formula & symmetry & method & result \\
\hline
Pt9PdZr2 & P4/mmm, No. 123 & r2SCAN & mean imaginary dielectric constant ε₂ due to interband transitions at wavelengths of 800 to 2500 nm 37 \\
Pd3Mg2Sc & P4/mmm, No. 123 & r2SCAN & bulk modulus K 106 GPa \\
Y2ScSn2 & P4/mbm & r2SCAN & mean atoms-in-molecules (AIM) basin volume for Y 18.7 Å^3; mean atoms-in-molecules (AIM) basin volume for Sc 19.9 Å^3; mean atoms-in-molecules (AIM) basin volume for Sn 38.6 Å^3 \\
GaAg2Sr & Pnma, No. 62 & r2SCAN & perceptual lightness L* 83; CIELAB a* 0.00; b* -2; metric chroma C*_ab 2 \\